LDA run on CsLiClI [No. 160] finished: hole conductivity effective mass (directional harmonic mean) = 0.892 m₀
PBE+D3(BJ) run on Zn2InAl3O8 [No. 8], under biaxial strain of -3% in the (100) plane finished: hole conductivity effective mass (directional harmonic mean) = 1.933 m₀
r2SCAN+D4 run on Cu2AlGaO4 [Imm2], -0.5% biaxial strain in the (001) plane (remark: doubtful) finished: hole conductivity effective mass (directional harmonic mean) = 2.160 m₀
PBEsol run on TaNbO5 [No. 10] (remark: doubtful) finished: hole conductivity effective mass (directional harmonic mean) = 2.034 m₀
optB88-vdW run on GeO [No. 64] finished: hole conductivity effective mass (directional harmonic mean) = 1.408 m₀
PBE run on Ge3Si7 [R3m] finished: hole conductivity effective mass (directional harmonic mean) = 0.171 m₀
PBE+D3(BJ) run on In2SeS [No. 187] finished: hole conductivity effective mass (directional harmonic mean) = 0.175 m₀, isotropic shear modulus μ (Hill approximation) = 14.92 GPa, VRH Young's modulus = 38.07 GPa, stiffness matrix element C11 = 67.41 GPa, stiffness matrix element C12 = 22.46 GPa
PBEsol+U run on ScBi2FeO6 [No. 146], under biaxial strain of -1% in the (0001) plane finished: hole conductivity effective mass (directional harmonic mean) = 1.382 m₀, maximum local spin moment = 4.190 μ_B, strain energy = 2.588 meV/atom, avg. in-plane stress (+ = tension) = -3.206 GPa
PBE+SOC run on LiNbO2 [No. 194] finished: hole conductivity effective mass (directional harmonic mean) = 0.679 m₀
PBEsol run on Mg2CrSeO8 [No. 38] (remark: doubtful) finished: hole conductivity effective mass (directional harmonic mean) = 2.064 m₀
GFN1-xTB (tight binding) run on SnSi3C4 [No. 8] finished: hole conductivity effective mass (directional harmonic mean) = 1.251 m₀, isotropic shear modulus μ (Hill approximation) = 114.9 GPa, VRH Young's modulus = 287.1 GPa, νH = 0.250, empirically predicted hardness HV = 17.34 GPa
LDA run on CaPbTi2O6 [No. 25] (remark: doubtful) finished: hole conductivity effective mass (directional harmonic mean) = 1.390 m₀
PBEsol run on Cd4SnSiO8 [F-43m] (remark: doubtful) finished: hole conductivity effective mass (directional harmonic mean) = 1.232 m₀
optB88-vdW run on LuLiH2F2 [No. 160] (remark: doubtful) finished: hole conductivity effective mass (directional harmonic mean) = 2.132 m₀
PBEsol run on Zn3InGaO6 [No. 160] (remark: doubtful: the differences between the cells may be largely numerical noise or rounding) finished: hole conductivity effective mass (directional harmonic mean) = 0.911 m₀
PBEsol run on SnC [No. 186] finished: hole conductivity effective mass (directional harmonic mean) = 0.209 m₀